Computed values

We ran r2SCAN+U on CaCrO(PO4) in C2/c, monoclinic and found that its formation energy is -2.81 eV per atom.

When Cs2RbTlO3 in C2/m, monoclinic is calculated with r2SCAN+rVV10, the nearest neighbours (Tl–O) is 2.12 Å, the nearest neighbours (Cs–O) is 2.76 Å and the nearest neighbours (Rb–O) is 2.89 Å.

When RbK2Cu2Cl6 in C2/m, monoclinic is calculated with r2SCAN+U+rVV10, the site moments (Cu) is 0.31 μB.

When BaNiCo3O8 in R-3m, rhombohedral is calculated with r2SCAN+U shifted to the HSE06 gap, the calculated onset above band gap is 0.18 eV, the onset of direct absorption at 10 per μm is 1.22 eV, the direct absorption at 589 nm is 4.3 per μm and the efficiency of an ideal solar cell 0.5 μm thick by direct absorption is 26.7 %.

When ScZr8 in I4/mmm is calculated with r2SCAN, the mean Bader charge (Sc) is 1.16 e and the mean Bader charge (Zr) is -0.14 e.

When P2Se2O9 in Cc, monoclinic is calculated with r2SCAN, the electrons per atom (filled shells, P 3p) is 1.0, the band centre from the valence band top (filled shells, P 3p) is -5.39 eV, the electrons per atom (filled shells, Se 4p) is 2.0, the band centre from the valence band top (filled shells, Se 4p) is -6.38 eV, the electrons per atom (filled shells, O 2p) is 4.8 and the band centre from the valence band top (filled shells, O 2p) is -3.23 eV.

We ran r2SCAN on LaNiCuGa in R3m, rhombohedral and found that its resistivity times mean free path along worst axis is 27.6 ×10⁻¹⁶ Ω m².

We ran r2SCAN+U shifted to the HSE06 gap on FeAl4O7 in Cmcm and found that its onset of direct absorption at 1 per μm is 5.06 eV, its calculated onset above band gap is 1.92 eV, its onset of direct absorption at 10 per μm is 6.13 eV, its direct absorption at 589 nm is 0.00 per μm and its efficiency of an ideal solar cell 0.5 μm thick by direct absorption is 0.4 %.

When LiSr3NbO6 in R-3c is calculated with r2SCAN, the electron density of states mass is 3.9 m_e, the effective density of conduction states at 300 K is 1.9e+20 per cm³, the distance to the next conduction band is 0.00 eV, the hole mass is 3.3 m_e, the hole density of states mass is 7.1 m_e and the effective density of valence states at 300 K is 4.7e+20 per cm³.

We ran r2SCAN shifted to the HSE06 gap+SOC on AgBi2ScS5 in Cmc21, orthorhombic and found that its refractive index at long wavelengths is 3.22, its electronic permittivity is 10.4, its refractive index at 589 nm is 3.88, its birefringence at long wavelengths is 0.407, its birefringence at 589 nm is 0.690 and its onset of direct absorption at 1 per μm is 1.54 eV.

When Co6Ga5Al in Cmmm, orthorhombic is calculated with r2SCAN, the plasma frequency is 4.46 eV, the rms Fermi velocity is 5.38 ×10⁵ m/s, the resistivity times mean free path is 14.1 ×10⁻¹⁶ Ω m², the lowest plasma frequency is 3.43 eV, the highest plasma frequency is 4.93 eV and the resistivity times mean free path along best axis is 11.3 ×10⁻¹⁶ Ω m².

When the 121Sb Mössbauer parameters of magnesium hexafluoroantimonate (MgSb2F12) in C2, monoclinic is calculated with r2SCAN+rVV10, the isomer shift against InSb (Sb) is 9.85 mm/s, the quadrupole coupling (Sb) is -2.58 mm/s, the field gradient Vzz (Sb) is 5.88 ×10²¹ V/m² and the field gradient's asymmetry (Sb) is 0.22.

When LaZn2Si2 in P4/mmm, tetragonal is calculated with r2SCAN, the unscreened plasma energy of free electrons is 5.14 eV, the least unscreened plasma energy over polarisations is 4.97 eV, the lowest plasmon is 14.39 eV, the plasmonic quality −ε1/ε2 at 633 nm is 0.03, the sunlight absorbed by an opaque piece is 40 % and the daylight through a 10 nm film is 19 %.

We ran HSE06 on Li2MgPuS4 in P2/m, monoclinic and found that its calculated band gap is 1.83 eV.

We ran HSE06 on ZrTaO4 in I41md, tetragonal and found that its sizes of the largest moments within atomic spheres (Ta) is 0.28 μB.

We ran r2SCAN+rVV10 on C15H19CoO in P-1, triclinic and found that its mean Bader charge (Co) is 0.68 e, its mean Bader charge (H) is 0.04 e, its mean Bader charge (C) is -0.02 e and its mean Bader charge (O) is -1.21 e.